DFT results

HfN/HfO₂ (1.8 nm)/SiO₂ (0.7 nm) gate stack with 1 Al and 1 Sc in the cap plane, 3 vacancies in the oxygen plane and 4 vacancies in the contact plane
functional: Tsu-Esaki tunnelling with the PBEsol/HSE06 barrier and PBEsol band mass
log10 of the gate leakage J_leak: -4.81 A/cm²